Computed values

vacant O site with nitrogen introduced, located close to where amorphous Al2O3 meets the (001) face of bixbyite In2O3, distance to interface 1: 2.4 Å, bixbyite In2O3 side / TASK (remark: one site in one model; the defect moves or rebonds away from this site; includes a wider rearrangement of the stack; an unsure charge correction; the same calculation in HSE06 missed its lab check) / +4/0 transition level above the VBM of bixbyite In2O3: 0.84 eV